Simulation summary

Nb$_8$Ru (I4/mmm) was studied in DFT-r2SCAN, where its compression modulus equals 192 GPa.

MgZr$_5$Ru$_4$ (P4/mmm) was studied in DFT-r2SCAN, where its compression modulus equals 136 GPa.

NbFe$_4$Au (F$\bar{4}$3m) was studied in DFT-r2SCAN, where its compression modulus equals 162 GPa.

Within DFT-r2SCAN, CaAuAl3 (I4mm) is found to have a compression modulus of 79 GPa.

Within DFT-r2SCAN, CaLaCuGa (F$\bar{4}$3m) is found to have a compression modulus of 51 GPa.

Within r2SCAN+rVV10, CaLa$_2$Te$_4$ (P2/m) is found to have a compression modulus of 33 GPa.

CaCr2F12 (P-1) was studied in r2SCAN+U+rVV10, where its compression modulus equals 19 GPa.

Ca6RuN5 (Cmcm) was studied in DFT-r2SCAN, where its compression modulus equals 82 GPa.

Fe$_4$Rh$_2$Pd$_3$ (P$\bar{3}$m1) was studied in DFT-r2SCAN, where its compression modulus equals 190 GPa.

Within r2SCAN+rVV10, Y$_2$Se$_3$ (Fddd) is found to have a compression modulus of 46 GPa.

IrGaGe$_2$ (Cmcm) was studied in DFT-r2SCAN, where its compression modulus equals 140 GPa.

Within DFT-r2SCAN, LaY$_2$Ge$_4$ (Immm) is found to have a compression modulus of 76 GPa.

ordered WTe$_{1.5}$Se$_{0.5}$ (Pm) was studied in r2SCAN+rVV10, where its compression modulus equals 41 GPa.

Within DFT-r2SCAN, Mg$_2$MoGa$_3$ (Cmcm) is found to have a compression modulus of 97 GPa.

NaSeH (R3m) was studied in DFT-r2SCAN, where its compression modulus equals 20 GPa.

Sc$_4$CoAu$_3$ (P4/mmm) was studied in DFT-r2SCAN, where its compression modulus equals 113 GPa.

Within DFT-r2SCAN, Ca$_2$Cu$_3$ZnAl$_4$ (P$\bar{4}$m2) is found to have a compression modulus of 75 GPa.

La$_3$Pt$_4$ (R$\bar{3}$) was studied in DFT-r2SCAN, where its compression modulus equals 98 GPa.

MgIn$_3$Bi (P$\bar{1}$) was studied in r2SCAN+rVV10, where its compression modulus equals 40 GPa.

When NbSe2 (P63/mmc) is measured, the bulk modulus is 41 GPa. 2H-NbSe2 (P63/mmc) was studied in r2SCAN+rVV10, where its compression modulus equals 45 GPa.

Within DFT-r2SCAN, Zr6TiIn (P4/mmm) is found to have a compression modulus of 96 GPa.

Within DFT-r2SCAN, RuCuZnAl (Pmmm) is found to have a compression modulus of 177 GPa.

Within r2SCAN+rVV10, Sr$_2$LaInTe$_4$ (P2/m) is found to have a compression modulus of 36 GPa.

Zr$_4$AuC$_2$ (Cmcm) was studied in DFT-r2SCAN, where its compression modulus equals 169 GPa.